DFT results

Cs2WBr2F4 [I4/mmm]
functional: r2SCAN+U+rVV10
hole effective mass m_h* in the (001) plane: 9.0 m₀
m_h* along c: 3.4 m₀

Ba2Ti3Ta4O18 [P21/c]
functional: r²SCAN
hole effective mass along [010]: 8.7 m₀
hole effective mass at 21° from the normal to the ab plane: 9.2 m₀
hole effective mass at 7° from [101̄]: 20 m₀

C₁₄H₃₀N₄O₁₀ [P1̄, no. 2]
functional: r2SCAN+rVV10
hole effective mass at 13° from [011]: 34 m₀

C₄H₁₀N₈O₆ [P1̄, no. 2]
functional: r2SCAN+rVV10
hole effective mass at 10 degrees from the crystallographic a direction: 7.5 m₀
hole mass 19° off the (010) normal: 7.9 m₀
m_h* (20° from c): 14 m₀

GaO₈RuSr₄ [Cmmm, no. 65]
functional: r²SCAN
m_h* along c: 3.7 m₀
hole effective mass along the a axis: 4.1 m₀
hole effective mass along [010]: 7.3 m₀

TlTiO(PO4) [Pna21]
functional: r²SCAN
hole effective mass along the a axis: 1.8 m₀
hole effective mass along [010]: 2.0 m₀
m_h* along c: 5.5 m₀

CrLiO₇P₂ [C2, no. 5]
functional: r2SCAN+U
hole effective mass at 22° from [101]: 6.6 m₀
hole effective mass along [010]: 9.7 m₀

CuMo₂O₈Sb [C2/c, no. 15]
functional: r²SCAN
hole effective mass at 3° from the normal to the ab plane: 6.1 m₀
hole effective mass along [010]: 6.5 m₀
hole effective mass at 3 degrees from the crystallographic a direction: 11 m₀

Bi₃InTe₆ [Cmc2₁, no. 36]
functional: r2SCAN+rVV10
hole effective mass along the a axis: 0.23 m₀
m_h* along c: 1.3 m₀
hole effective mass along [010]: 1.8 m₀

(C₃H₅ON₂)(NO₃) [Cc, no. 9]
functional: r2SCAN+rVV10
hole effective mass at 14° from the normal to the ab plane: 2.6 m₀
hole effective mass at 14 degrees from the crystallographic a direction: 19 m₀

BaN₈Np₃Sr₂ [R3m, no. 160]
functional: r²SCAN
hole effective mass m_h* in the (001) plane: 28 m₀
m_h* along c: 18 m₀

AsBiK₄Na₂ [P6̄m2, no. 187]
functional: r2SCAN+rVV10
hole effective mass m_h* in the (001) plane: 1.3 m₀
m_h* along c: 43 m₀

BaO₂Pd [Cmcm, no. 63]
functional: r²SCAN
m_h* along c: 0.37 m₀
hole effective mass along the a axis: 16 m₀

C₄H₇InO₅ [Cmcm, no. 63]
functional: r2SCAN+rVV10
hole effective mass along the a axis: 3.6 m₀
hole effective mass along [010]: 4.7 m₀
m_h* along c: 8.0 m₀

Br₅ClCs₂V [Fmm2, no. 42]
functional: r2SCAN+U+rVV10
hole effective mass along [010]: 0.95 m₀
hole effective mass along the a axis: 1.0 m₀
m_h* along c: 32 m₀

Na₅NbP₄Sr [Cc, no. 9]
functional: r²SCAN
hole effective mass at 3° from the normal to the ab plane: 3.3 m₀
hole effective mass along [010]: 6.2 m₀
hole effective mass at 3 degrees from the crystallographic a direction: 12 m₀

GaSe₂Ta₄Te₆ [Imm2, no. 44]
functional: r2SCAN+rVV10
hole effective mass along [010]: 1.4 m₀
m_h* along c: 4.0 m₀
hole effective mass along the a axis: 12 m₀

BaCu2F8 [I422]
functional: r²SCAN
hole effective mass m_h* in the (001) plane: 8.8 m₀

C₁₄H₁₆O₂ [P2₁, no. 4]
functional: r2SCAN+rVV10
effective hole mass m_h parallel to [101̄]: 3.5 m₀
hole effective mass along [010]: 7.7 m₀
hole effective mass at 26° from [101]: 30 m₀

In₂S₃Si [P1̄, no. 2]
functional: r2SCAN+rVV10
m_h* (13° from b): 0.30 m₀
hole effective mass at 28° from the normal to the ab plane: 0.42 m₀
effective hole mass along a direction tilted 38° from the normal to the b–c plane: 2.4 m₀

YGaTeO6 [P-31c]
functional: r²SCAN
hole effective mass m_h* in the (001) plane: 7.6 m₀
m_h* along c: 4.6 m₀

V6O5F19 [P1]
functional: r2SCAN+U+rVV10
effective hole mass m_h parallel to [11̄0]: 11 m₀
effective hole mass m_h parallel to [110]: 16 m₀

MnMoO₃(SeO₃)·H₂O [P1̄, no. 2]
functional: r2SCAN+U
hole effective mass along the a axis: 3.4 m₀
hole mass 11° off the (010) normal: 14 m₀

Cl₆K₂TiTl [P1̄, no. 2]
functional: r2SCAN+U+rVV10
effective hole mass m_h parallel to [11̄1̄]: 3.3 m₀
effective hole mass m_h parallel to [11̄1]: 3.6 m₀

Rb2SrNpS4 [P2/m]
functional: r2SCAN+rVV10
hole effective mass along the a axis: 1.0 m₀
hole effective mass along [010]: 4.6 m₀
effective mass of holes along c*: 12 m₀

RbCrP2Se2S5 [C2]
functional: r2SCAN+rVV10
effective hole mass m_h parallel to [101]: 0.63 m₀
hole effective mass at 17° from [101̄]: 34 m₀

AgMnF6 [P-1]
functional: r2SCAN+U
hole mass 14° off the (010) normal: 7.4 m₀
hole effective mass at 8 degrees from the crystallographic a direction: 10 m₀
m_h* (13° from c): 46 m₀

Br₂CeCl₄K₂ [C2/m, no. 12]
functional: r2SCAN+rVV10
hole effective mass at 21° from the normal to the ab plane: 3.4 m₀
hole effective mass along [010]: 6.8 m₀
hole effective mass at 2° from [101̄]: 10 m₀

NaErO2 [R-3m]
functional: r²SCAN
hole effective mass m_h* in the (001) plane: 2.3 m₀
m_h* along c: 4.3 m₀

Ra₂Se₃Sr [P3̄m1, no. 164]
functional: r2SCAN+rVV10
hole effective mass m_h* in the (001) plane: 0.98 m₀
m_h* along c: 1.0 m₀

C32H28Ag2F2N2O4 [P-1]
functional: r2SCAN+rVV10
effective hole mass along a direction tilted 4° from the normal to the b–c plane: 22 m₀

KTlO [C2/m]
functional: r²SCAN
hole effective mass at 23° from [101]: 1.0 m₀
hole effective mass along [010]: 2.2 m₀
hole effective mass at 17° from [101̄]: 2.8 m₀